First-principles data

According to PBE0-D3(BJ)/SMD//B3LYP-D4, hydrolytic cleavage of the tungsten–oxygen bond of the WO₃ model compound WO₂(OH)-OWO₂OH by H₃O⁺ in aqueous acid (explicit solvation by 3 extra waters, 1 molar etchant, hydrolytic mechanism) (remark: this method missed its lab check; the metal has fewer neighbors than in many solids, so may react far more easily than its film; the metal may hold too few waters; ωB97M-V's barriers on metals are below measured ones; forms with a further bridge, which can be much lower, were left out) has a Gibbs energy barrier at 25 °C (largest rise from the reactants or any minimum reached first) of 37.1 kJ/mol and a log10 of the Eyring rate per bond in s⁻¹ (25 °C, 1 mol/L of etchant) of 6.3.

At the r2SCAN+rVV10 level, the band of the antisymmetric Si-N stretch of NH bonded to two Si (2 modes per cell) at the reacting site before the step N-H* + MoF6 → N-MoF5* + HF on β-Si3N4(0001) with 6.0 NH2 and 6.0 NH per nm² (1.5 nm² cell) (remark: other bonds also changed, which the equation doesn't show) shows a mean length of the stretching bonds of 1.709 Å and a Cartesian force constant between the bond's two atoms (along the bond) of 20.4 eV/Å².

According to RPBE, silica (SiO₂) (#92) (α-cristobalite, uniaxial tension along [001], other stresses relaxed) (remark: not checked against measurements; in r2SCAN an instability sets in before the peak) has an engineering tensile strain at the peak stress of 43.8 %.

At the RPBE on rescaled r2SCAN geometries level, F bound to a monovacancy in gold (Au) (#225) (vacancy creation plus F insertion beside 12 Au, HF dissociating to supply F and give off H₂) (remark: not checked against measurements; it has a very soft mode at the vacancy, so its vibrations are rough) shows a solution energy (with zero-point energy from r2SCAN) of 1.87 eV.

According to ωB97M-V//ωB97X-D3(BJ), the gas-phase dissociation Ni(OH)(iPr-amd)⁺ → Ni(OH)⁺ + iPr-amd (iPr-amd: N,N'-diisopropylacetamidinato) (remark: not checked against measurements; a ground state's spin is unsure) has a dissociation energy at 0 K of 4.78 eV.

According to r2SCAN ΔSCF, an In atom (with a share of the trapped electrons; neighbours O at 2.15, 2.20, 2.26, 2.37 and 2.51 Å; nearest metal Ga at 2.81 Å; 1.71 Å from the defect) at an O vacancy with one H 2.6 Å away (charge -1; as H on metal; the missing O was bonded to 3 In and 1 Zn; the metals nearest to the vacant site are Ga at 1.7 Å, In at 1.7 Å, In at 2.5 Å, In at 2.9 Å and Zn at 3.2 Å) in amorphous In-Ga-Zn oxide (In:Ga:Zn = 4:1:1) (remark: not checked against measurements; a learned potential made the glass; metals trap two of the electrons, and in HSE06 such forms are almost never as stable as charge +1; without the cell's charged background, about 0.2 eV higher per unit of positive charge) has a core-level In 3d binding-energy shift (relative to its element's mean in the defect-free film) of -0.31 eV.

According to r2SCAN+rVV10, a 4-atom Mn cluster on Ti(0001) (unreacted with the surface) (remark: this method missed its lab check; rests on an intact structure that is metastable against reacting with the surface; the slab's magnetism may be an artefact; its magnetic state differs between methods) has an energy of the heaped or upright form less the flat-lying form of 1.22 eV.

At the r2SCAN+rVV10 with HSE06 band edges level, a Cu atom occupying a Ge lattice site in cristobalite-like germanium diselenide (#122) (remark: less sure for a partly filled d or f shell; a charge may not be stable; an unsure finite-size correction; this method missed its lab check) shows a transition level above valence band (-2/-3) of 2.21 eV and a transition level below conduction band (-2/-3) of 0.16 eV.

According to HSE06, an added W atom (bonded to 6 O at 1.77 to 2.52 Å; 1.0 Å into the bixbyite In2O3 from the interface) at W on In's site with added H (charge +3; spin moment 1 μB; at the interface) in a stack of amorphous Al₂O₃ on cubic bixbyite In₂O₃(001) (remark: one small model of the interface; includes a wider rearrangement of the stack) has an intrinsic-atomic-orbital (IAO) charge of W (ground state) of 1.87 e.

According to ωB97M-V/SMD//B3LYP-D4, the second intermediate in the aqueous cleavage of the Ge-Ge bond of Ge(GeH3)2(OH)-GeH3 (a cluster model of germanium) by water (helped by NH3) (3 further explicit waters, etchant at 1 mol/L, associative path; at this point: with the bond broken and a new group on the center) has an intrinsic atomic orbital charge on the central Ge of 0.89 e and an intrinsic atomic orbital charge on the leaving Ge of -0.39 e.

At the HSE06 (partly with r2SCAN force constants) + T-matrix and Boltzmann transport level, a Sb atom occupying a Zn lattice site in indium gallium zinc oxide (ZnInGaO₄) (#160) (modeled as ordered, spin-1/2 defects of charge +2 at 1 × 10²⁶ m⁻³, scattering by free carriers omitted) (remark: the same calculation in r2SCAN missed its lab check on dopants that give free carriers; leaves out scattering by the defect's spin or reorientation; the real, disordered material conducts heat much less well) shows a mean phonon-defect scattering rate from the mass change alone (0.5 THz) of 0.0038 ns⁻¹, a mean phonon-defect scattering rate from the mass change alone (1 THz) of 0.073 ns⁻¹, a mean phonon-defect scattering rate from the mass change alone (1.5 THz) of 0.52 ns⁻¹, a mean phonon-defect scattering rate from the mass change alone (2 THz) of 2.7 ns⁻¹, a mean phonon-defect scattering rate from the mass change alone (3 THz) of 25 ns⁻¹ and a mean phonon-defect scattering rate from the mass change alone (4 THz) of 40 ns⁻¹.

According to rev-vdW-DF2, Ru(CO)₄ adsorbed on the Al/Ru termination of RuAl(110) (remark: a bond is so stretched that an adsorbate may be little more than its pieces; a ligand is bound by another atom than usual) has a shortest bond from adsorbate Ru to surface Al of 2.54 Å, a shortest bond from adsorbate Ru to surface Ru of 2.72 Å, a shortest bond from adsorbate C to surface Ru of 1.86 Å, a shortest bond from adsorbate C to surface Al of 2.26 Å, a shortest bond from adsorbate O to surface Ru of 2.25 Å and a longest Ru-C bond length within the adsorbate of 2.02 Å.

According to r2SCAN, the V_Ni–B complex in Ni₂Al₃ (#164) (boron with 8 Al and 3 Ni in its coordination shell) (remark: not checked against measurements; the lowest interstitial has a host atom off its site, which may take a high barrier to reach; in the undisturbed crystal it would dissolve less, bind to vacancies more strongly and perhaps move faster) has a binding energy of interstitial B to the vacancy (positive if they attract, without zero-point energy) of 1.34 eV and a binding energy of interstitial B to the vacancy (positive if they attract, with zero-point energy) of 1.34 eV.

According to r2SCAN+rVV10, a bilayer of H-MoSeTe (Se-Mo-Te from the bottom) sliding from AbA BaB to AbA CbC stacking (site letters run upward through the stack, cations lowercase and anions uppercase) (remark: not checked against measurements) has a sliding barrier (out of AbA CbC stacking) of 3.83 meV per unit cell and a peak interlayer shear stress (out of AbA BaB stacking) of 593 MPa.

According to harmonic transition-state theory on r2SCAN+rVV10//rev-vdW-DF2, the reaction Mo(PF3)6* → Mo(PF3)5* + PF3* on Mo(110) precovered with 3.4 I per nm² (1.75 nm² cell) (remark: the same calculation in rev-vdW-DF2 missed its lab check on clean surfaces' barriers; the barrier may be too high, as the path starts above the reactants' lowest state; only an estimate, as no saddle converged) has a log10 of the reaction probability per collision from the gas (300 °C, if the layer doesn't block it) of -13.5.

At the r2SCAN-D4//ωB97X-D3(BJ) level, gaseous Rh(CH3S)F5 (remark: spin-contaminated; a ground state's spin is unsure; a species has a lower, rearranged form) shows an energy of the quartet relative to the doublet of -4.0 kJ/mol.

At the r2SCAN+rVV10 level, a C atom (bonded to H and 2 C; one of 4 alike) of intact adsorbed benzotriazole on hydroxylated m-ZrO₂(1̄11) at a bridging OH coverage of 4.5 nm⁻² (surface coverage 0.75 nm⁻²) (remark: at best metastable, as a reacted form is lower; a bond of the surface opens) shows a bond length C-H of 1.08 Å, a shortest bond length C-C of 1.38 Å, a longest bond length C-C of 1.40 Å and a height above the adsorbate-free surface's top heavy atom of 4.4 Å.

According to RPBE//rev-vdW-DF2, the reaction SiH4* + F* → SiH3* + HF* on Si-terminated tetragonal MoSi2(112) precovered with 16.9 F per nm² (1.24 nm² cell) (remark: the surface itself rearranges; the layer has a lower arrangement that the search missed; the layer rearranges into a lower form than its reference; may include a further rebuilding of the surface; the barrier may be too low, as DFT didn't follow the whole path) has an activation barrier from the separately adsorbed reactants of 2.64 eV.

According to HSE06 on r2SCAN geometries, a Zn atom (neighbours O at 1.95, 1.96 and 1.98 Å; nearest metal Zn at 2.70 Å; 2.43 Å from the defect) at an O vacancy holding one H (charge 0; as H on metal; the missing O was bonded to 4 Zn; nearest metals Zn at 1.8 Å, Zn at 1.9 Å, Zn at 2.1 Å, Zn at 2.4 Å and Zn at 3.6 Å) in amorphous gallium-zinc oxide (1:5 Ga:Zn) (remark: not checked against measurements; a learned potential made the glass; the isotropic part lacks core polarization; this form is never the stable one in HSE06) has an isotropic ⁶⁷Zn hyperfine coupling of 142 MHz, a principal ⁶⁷Zn hyperfine value (smallest in size) of 132 MHz, a principal ⁶⁷Zn hyperfine value (middle in size) of 136 MHz and a principal ⁶⁷Zn hyperfine value (largest in size) of 160 MHz.

According to ωB97M-V/C-PCM//B3LYP-D4, the acetic acid attack in water that cleaves the In–As bond of an In(OH)₂(H₂O)-AsH₂ cluster used to model InAs (with 3 extra explicit water molecules and 1 M etchant, route where the new group first attaches to the metal) (remark: this method missed its lab check; includes the metal's uptake of water; the metal may hold too few waters) has a Gibbs energy of the reactant complex relative to the separated reactants (25 °C) of -30.0 kJ/mol, a Gibbs energy of the first transition state relative to the separated reactants (In-O forms, 25 °C) of -20.7 kJ/mol and a Gibbs energy of the third transition state relative to the separated reactants (In-As breaks, 25 °C) of 4.2 kJ/mol.

At the r2SCAN+rVV10 level, the reaction Si-Si + HCl → Si-Cl + H-Si of one molecule with one Si-Si bond in amorphous SiO_x (x = 1.5) in a supercell of composition Si₄₄O₆₆ (at one 2.42 Å bond picked for a low product, with the attacked Si bonded to 2 O and 2 Si, and the leaving Si to 2 O and 2 Si at angles of 102°, 111° and 117° to the bond, before the molecule comes) (remark: the glass is a bond-switching model) shows a Bader charge of the attacked Si of 1.64 e and a Bader charge of the leaving Si of 1.68 e.

According to HISS, a pair made of interstitial H and a Ta atom occupying a Hf lattice site in ordered Hf₀.₅Zr₀.₅O₂ (#7) (total magnetic moment 0 μB for q = -2 and 1 μB for q = -3) (remark: the host also self-traps holes; such values missed their lab check) has an emission width at 0 K (hole capture at charge -3) of 0.48 eV.

At the HSE06 level, a pair made of a Sc atom occupying a Mg lattice site and a F atom occupying an O lattice site in rock-salt magnesium oxide (charge +1, spin 1/2, about C2v symmetry, nucleus: F with 5 Mg at 2.08 to 2.24 Å and 1 Sc at 2.26 Å, part of the defect, 2.26 Å from the atom with the most spin) (remark: in a test radical the isotropic part was over 25% off the all-electron value) shows a principal ¹⁹F hyperfine value (smallest in size) of -22.1 MHz, a principal ¹⁹F hyperfine value (middle in size) of -24.5 MHz, a principal ¹⁹F hyperfine value (largest in size) of 70.8 MHz and a core-polarization part of the isotropic ¹⁹F hyperfine coupling of -15.9 MHz.

According to DD-PBE0 on HSE06 geometries, a pair made of an Y atom occupying an Al lattice site and an Y atom occupying an Al lattice site in alpha-alumina (charge -1, spin 1/2, about C1 symmetry, nucleus: Al with 6 O at 1.81 to 1.99 Å, 4.73 Å from the atom with the most spin) (remark: the isotropic part lacks core polarization) has an isotropic ²⁷Al hyperfine coupling a of 42.7 MHz and an axial ²⁷Al hyperfine coupling b (A∥ = a + 2b) of 1.49 MHz.

At the HSE06 ΔSCF on r2SCAN+rVV10 geometries level, an F atom (bonded to Cl) of intact adsorbed ClF3 on TiO₂(001) (anatase, hydroxylated, terminal OH at 4.7 nm⁻²) (surface coverage 0.78 nm⁻²) (remark: not checked against measurements; the real surface's full reconstruction is left out; partly dissociated, with a bond stretched by over 18%; less sure, as electrons probably drifted into a level that the hole pulls down) shows a core-level F 1s binding-energy shift (relative to F bonded to Cl in gaseous ClF3, a mean over 3 such atoms) of -3.64 eV.

According to LAK ΔSCF on r2SCAN geometries, an O atom (neighbours Ga at 1.89 Å (which has 4 O), Ga at 1.93 Å (3 O), Zn at 2.02 Å (5 O), In at 2.35 Å (5 O); 2.51 Å from the defect) at an O vacancy holding one H (charge +1; as H on metal; the missing O was bonded to 2 In, 1 Ga and 1 Zn; nearest metals Ga at 1.9 Å, Zn at 2.1 Å, In at 2.3 Å, In at 2.7 Å and In at 3.2 Å) in amorphous In-Ga-Zn oxide (In:Ga:Zn = 3:2:1) (remark: not checked against measurements; a learned potential made the glass; without the cell's charged background, about 0.2 eV higher per unit of positive charge) has a core-level O 1s binding-energy shift (relative to its element's mean in the defect-free film) of 0.43 eV.

At the r2SCAN-D4/SMD//B3LYP-D4 level, the aqueous cleavage of the Si-Ge bond of Si(OH)3-Ge(GeH3)3 (a cluster model of SiGe) by water (3 further explicit waters, in pure water, associative path) (remark: this method missed its lab check; ωB97M-V's barriers for Ge and SiGe are far above those from measured etch rates) shows a Gibbs energy barrier at 25 °C (largest rise from the reactants or any minimum reached first) of 57.1 kJ/mol and a log10 of the Eyring rate per bond in s⁻¹ (25 °C, in pure water) of 2.8.

At the r2SCAN+rVV10 level, the etch step Cl(g) → Cl (on its neighbour Si), with none of the surface's bonds parted (the first reaction of Cl• near the Si-Si back bond of (*Si)2SiF2; once the site has reacted with 1 F2) on F-terminated Si(100)-(2×1), one F per dimer atom (cell area 1.18 nm²) (remark: this method missed its lab check on barriers; a barrierless path may exist; a lower path may exist; another bond may react more easily; its electronic state is in doubt; semilocal DFT tends to lower or remove radicals' barriers; the etchant has already bound at the start; the path was followed in a higher electronic state; the saddle may be that of another motion; without the halogen atom's spin-orbit coupling) shows a transition-state energy (relative to the separated reactants) of -1.34 eV.

At the ωB97X-D3(BJ) level, the reactant complex for gas-phase abstraction from CrO₂Cl₂ by CH₃ to give CrO₂Cl and CH₃Cl (2S+1 = 2) shows an entropy at 298 K and 1 bar relative to the separated reactants of -67.8 J/(mol K), a total Hirshfeld charge on the first reactant's atoms of -0.01 e and a net spin population on the first reactant's atoms of 0.03.

According to r2SCAN+rVV10, (0001)-oriented wurtzite Ga₀.₆₇Sc₀.₃₃N between shorted (110)-oriented molybdenum electrodes (8 cation planes thick, ordered alloy with zigzag chains of the rarer cation, bcc Mo strained to fit the film, single domain, planes counted from the interface that the polarization points away from) (remark: not checked against measurements; the electrode is strained by up to 5.2%; an interface reacted) has an out-of-plane polar cation-anion offset in cation plane 7 of 0.58 Å and an out-of-plane polar cation-anion offset in cation plane 8 of 0.12 Å.

At the r2SCAN+rVV10 on rescaled r2SCAN geometries level, interstitial P in iridium oxide (IrO₂) (#136) (1 bar P2 atmosphere, in the absence of compound formation) (remark: not checked against measurements) shows a log10 of the solubility in P atoms per host atom (100 °C) of -14.6, a log10 of the solubility in P atoms per host atom (400 °C) of -10.4 and a log10 of the solubility in P atoms per host atom (800 °C) of -8.5.

At the r2SCAN with semicore states level, a Zn atom (bonded to 4 O at 1.93 to 2.02 Å) in amorphous In-Ga-Zn oxide (In:Ga:Zn = 1:3:6) (defect-free, quenched sample 6) (remark: such values missed their lab check; a learned potential made the glass; the sign means little, as η is near 1) shows a quadrupole coupling C_Q of ⁶⁷Zn of 16.0 MHz.